Simulation summary

With r2SCAN, we obtain for hexagonal La1 Mg1 Ni2 (space group No. 194) a La 5d PDOS at EF (states/eV/La atom) of 0.64, a La 4f PDOS at EF (states/eV/La atom) of 0.052 and a Ni 3d PDOS at EF (states/eV/Ni atom) of 0.44.

Calculations on tetragonal Mg1 Mo1 Ti2 (space group No. 123) with r2SCAN yield a Ti 3d PDOS at EF (states/eV/Ti atom) of 1.15 and a Mo 4d PDOS at EF (states/eV/Mo atom) of 0.53.

With r2SCAN, we obtain for tetragonal Fe4 Sc1 Zn8 (space group No. 139) a Sc 3d PDOS at EF (states/eV/Sc atom) of 1.07, a Fe 3d PDOS at EF (states/eV/Fe atom) of 0.96 and a Zn 3d PDOS at EF (states/eV/Zn atom) of 0.016.

With r2SCAN, we obtain for hexagonal Ga3 Pd2 Sc3 (space group No. 189) a Sc 3d PDOS at EF (states/eV/Sc atom) of 0.77, a Pd 4d PDOS at EF (states/eV/Pd atom) of 0.13, a Ga 4s PDOS at EF (states/eV/Ga atom) of 0.042 and a Ga 4p PDOS at EF (states/eV/Ga atom) of 0.42.

Calculations on La4TiN5 (space group I4) with r2SCAN yield a La 5d PDOS at EF (states/eV/La atom) of 0.41, a La 4f PDOS at EF (states/eV/La atom) of 0.042, a Ti 3d PDOS at EF (states/eV/Ti atom) of 0.15 and a N 2p PDOS at EF (states/eV/N atom) of 0.046.

Calculations on B2 NiAl (space group No. 221) with r2SCAN yield a Ni 3d PDOS at EF (states/eV/Ni atom) of 0.46 and an Al 3p PDOS at EF (states/eV/Al atom) of 0.24.

Calculations on hexagonal Dy1 Hg2 (space group No. 191) with r2SCAN yield a Dy 5d PDOS at EF (states/eV/Dy atom) of 1.04 and a Hg 5d PDOS at EF (states/eV/Hg atom) of 0.025.

Calculations on V2Ru3Si (space group Cmmm) with r2SCAN yield a V 3d PDOS at EF (states/eV/V atom) of 1.08, a Ru 4d PDOS at EF (states/eV/Ru atom) of 0.30 and a Si 3p PDOS at EF (states/eV/Si atom) of 0.033.

Calculations on rhombohedral La1 Mg9 Sr2 (space group No. 166) with r2SCAN yield a Sr 4d PDOS at EF (states/eV/Sr atom) of 1.11, a La 5d PDOS at EF (states/eV/La atom) of 1.51 and a La 4f PDOS at EF (states/eV/La atom) of 0.14.

With r2SCAN, we obtain for monoclinic Ba4 Bi1 Ge1 (space group No. 15) a Ba 5d PDOS at EF (states/eV/Ba atom) of 0.48, a Ge 4s PDOS at EF (states/eV/Ge atom) of 0.009, a Ge 4p PDOS at EF (states/eV/Ge atom) of 0.28, a Bi 6s PDOS at EF (states/eV/Bi atom) of 0.017 and a Bi 6p PDOS at EF (states/eV/Bi atom) of 0.071.

Calculations on rhombohedral La3 Ni7 Zn2 (space group No. 166) with r2SCAN yield a La 5d PDOS at EF (states/eV/La atom) of 0.59, a La 4f PDOS at EF (states/eV/La atom) of 0.090, a Ni 3d PDOS at EF (states/eV/Ni atom) of 0.45 and a Zn 3d PDOS at EF (states/eV/Zn atom) of 0.014.

Calculations on tetragonal O1 Sn2 Ti6 (space group No. 139) with r2SCAN yield a Ti 3d PDOS at EF (states/eV/Ti atom) of 0.92, a Sn 5s PDOS at EF (states/eV/Sn atom) of 0.010, a Sn 5p PDOS at EF (states/eV/Sn atom) of 0.20 and an O 2p PDOS at EF (states/eV/O atom) of 0.088.

With r2SCAN, we obtain for Ba2MgAu6Al (space group R-3m) a Ba 5d PDOS at EF (states/eV/Ba atom) of 0.61, an Au 5d PDOS at EF (states/eV/Au atom) of 0.056 and an Al 3p PDOS at EF (states/eV/Al atom) of 0.40.

With r2SCAN+rVV10, we obtain for monoclinic Pu1 Rb1 Rh1 S3 (space group No. 11) a Rh 4d PDOS at EF (states/eV/Rh atom) of 1.00, a Pu 6d PDOS at EF (states/eV/Pu atom) of 0.11, a Pu 5f PDOS at EF (states/eV/Pu atom) of 1.69 and a S 3p PDOS at EF (states/eV/S atom) of 0.19.

With r2SCAN, we obtain for monoclinic Ir1 Mg1 Rh4 (space group No. 12) a Rh 4d PDOS at EF (states/eV/Rh atom) of 1.59 and an Ir 5d PDOS at EF (states/eV/Ir atom) of 1.05.

Calculations on Ba4GaBi4 (space group P42/nmc) with r2SCAN+rVV10 yield a Ba 5d PDOS at EF (states/eV/Ba atom) of 0.20, a Ga 4s PDOS at EF (states/eV/Ga atom) of 0.002, a Ga 4p PDOS at EF (states/eV/Ga atom) of 0.013, a Bi 6s PDOS at EF (states/eV/Bi atom) of 0.005 and a Bi 6p PDOS at EF (states/eV/Bi atom) of 0.93.